Simulation summary

4H-SiC in P63mc, -1.2% biaxial strain in the (0001) plane by DFT (LDA) => energy relative to the unstrained cell 5.799 meV/atom, mean in-plane stress, positive in tension -7.766 GPa
Rb2SCl4IBr in I4mm by DFT-r2SCAN => volume 30.7 Å³ per atom
Ti3Mo2Ge3C8 in P3m1, on the lattice of Ti3Mo2Si3C8 by DFT-PBEsol (remark: without LO-TO splitting) => top optical phonon 764 cm⁻¹
TiNbMo3 in R3m by DFT-r2SCAN => resistivity at 300 K 12.2 μΩ cm
tetragonal SrCuGa in P4/nmm by DFT-HSE06 => energy of formation -0.28 eV per atom
orthorhombic CsLuInF7 in Amm2 by DFT-r2SCAN => density 5.643 g/cm³, mean distance to the nearest neighbour 2.230 Å, lattice constant a 4.269 Å, lattice constant b 6.772 Å, lattice constant c 11.31 Å, mean distance from the In site to its 7 nearest neighbours 2.151 Å
rhombohedral Al7N2P5 in R3m by DFT-r2SCAN (remark: without LO-TO splitting) => top optical phonon 743 cm⁻¹
orthorhombic Ca3S2Se in Immm by DFT-PBEsol (remark: without LO-TO splitting) => top optical phonon 244 cm⁻¹
orthorhombic ordered TiGa0.5Al1.5 in Cmmm by MS-B86bl (remark: doubtful: it includes the strain energy of another functional's geometry) => energy of formation -0.45 eV per atom
tetragonal NbPd4 in I4/m by DFT-PBEsol (remark: without LO-TO splitting) => top optical phonon 203 cm⁻¹
tetragonal Ti3Ni in P4/mmm by DFT-r2SCAN => resistivity at 300 K 59.8 μΩ cm
tetragonal La2Bi in I4/mmm by DFT-HSE06 => computed band gap 0.00 eV
rhombohedral ZnSnSe3 in R-3 by SevenNet-0 (machine-learned potential) => shear modulus (Hill average) 7.74 GPa, Young's modulus (Hill average) 20.11 GPa, elastic constant C11 67.71 GPa, elastic constant C12 30.74 GPa, elastic constant C13 2.76 GPa, elastic constant C33 10.28 GPa
rhombohedral KYSeTe in R3m by DFT-r2SCAN => lowest optical phonon at the zone centre (negative if imaginary) 97.85 cm⁻¹, mean lattice thermal conductivity at 300 K 3.369 W/(m K), lattice thermal conductivity across the c axis at 300 K 4.109 W/(m K), lattice thermal conductivity along the c axis at 300 K 1.887 W/(m K), mean lattice thermal conductivity at 300 K with a single isotope of each element 3.445 W/(m K)
rhombohedral CaHgBr2 in R-3m by DFT-PBEsol => elastic Debye temperature 98.64 K
Y2CoRu3P4 in C222 by DFT-PBEsol (remark: without LO-TO splitting) => top optical phonon 425 cm⁻¹
tetragonal HfVSn in I4/mmm by DFT-PBEsol => elastic constant C33 211.8 GPa, elastic constant C44 59.07 GPa, Poisson's ratio (Hill average) 0.351
Zr4PtAg in P4/mmm by rMS-RPBEl => energy of formation -0.45 eV per atom
orthorhombic V2Rh3 in Immm, under 16 GPa pressure by MS-B86bl => density of states within about 0.2 eV of the Fermi level 0.931 states/eV per atom
Sc4P3Se in I4/mmm by GAM => density of states within about 0.2 eV of the Fermi level 0.242 states/eV per atom
orthorhombic Zr3TiTa4Si4 in Amm2 by DFT-r2SCAN => density of states within about 0.4 eV of the Fermi level 0.495 states/eV per atom, highest zone-centre vibration of the computed cell 369.5 cm⁻¹
Sc3HfTa2P6 in C2/m, on the lattice of Sc3HfZr2P6 by DFT-PBEsol => density of states within about 0.4 eV of the Fermi level 0.399 states/eV per atom
hexagonal Mg2PtAl in P6_3/mmc by r2SCAN+D3(BJ)-ATM => density of states within about 0.2 eV of the Fermi level 0.273 states/eV per atom
rhombohedral Na3HgF6 in R3, under 12 GPa pressure by DFT-r2SCAN => lowest optical phonon at the zone centre (negative if imaginary) 36.17 cm⁻¹